cubic ordered In$_{0.75}$Al$_{0.25}$As [P$\bar{4}$3m], point defect Pt$_{\mathrm{i}}$, atomically ordered alloy / DD-RSH-CAM / nearest-neighbour Pt–As distance, charge state +1: 2.40 angstrom / nearest-neighbour Pt–Al distance, charge state 0: 2.49 angstrom